First-principles data

AgAuIn4 in Ama2 by DFT-r2SCAN (remark: doubtful: the cells may differ in a second way, such as a distortion that only some of them made, so their differences needn't come from the stated change) -> energy per atom referenced to the P-6m2 atomic arrangement -7.791 meV atom⁻¹
Ni3In2Bi in P6/mmm, P6/mmm order with 33% unlike pairs by OFR2 (remark: doubtful: it includes the strain energy of another functional's geometry) -> energy per atom referenced to the P-6m2 atomic arrangement 23.04 meV atom⁻¹
Li2Ba2AsBi in Pmma by DFT-r2SCAN -> energy per atom referenced to the P-6m2 atomic arrangement 1.502 meV atom⁻¹
La2S2HF in Ama2 by AM05 (remark: doubtful: it includes the strain energy of another functional's geometry) -> energy per atom referenced to the P-6m2 atomic arrangement 0.455 meV atom⁻¹
Ca2Cu2AsSb in Ama2 by DFT-PBEsol -> energy per atom referenced to the P-6m2 atomic arrangement -10.16 meV atom⁻¹